First-principles data

Formula	Space group	System	Functional	Remark	Vertical valence-band-to-defect transition energy, initial charge +1 [eV]
anatase O2Ti	I41/amd, #141	oxygen-site nitrogen (NO), net spin 0 μB at charge +1 and 1 μB at charge 0, in a metastable form at charge +1	HISS	one charge is never the lowest (negative U); a lower electronic state was found; the host also self-traps holes; such values missed their lab check	2.18